[r2SCAN meta-GGA] RbO3 [No. 14]: crystal density = 3.13 g/cm^3, E_hull (compound itself excluded from the hull) = 44 meV atom⁻¹, cohesive energy per atom = 2.98 eV atom⁻¹